First-principles data

compound; case; theory; remark; rise of the departing fragment at a time of 238 fs [Å]
rearranged form of bare monoclinic HfO2(001), then modified (O replaced by 2 Cl: 2.8 per nm²); recoil ejection of HfCl from the surface, kick along the outward normal to the group HfCl as a whole, which has 3 Hf-O and 1 Hf-Cl bonds to the surface and whose Hf lies 2.27 Å below the highest atom, 1.06 nm² cell at 0 K, one trajectory after a recoil of 12.06 eV, the departing fragment being the kicked atoms with any ligands that hung on them, less any that have broken away; r2SCAN molecular dynamics; may be off, as the trajectory didn't conserve energy well; 3.50